Computed values

* La2GaSi (space group P21/m): r²SCAN intraband plasma frequency 2.27 eV, rms band velocity at the Fermi level 3.63 ×10⁵ m/s, product of electrical resistivity ρ and carrier mean free path λ 37.5 ×10⁻¹⁶ Ω m², minimum plasma frequency 1.22 eV, highest plasma frequency ωp in any direction 3.19 eV, ρ0λ along the best axis 20.1 ×10⁻¹⁶ Ω m²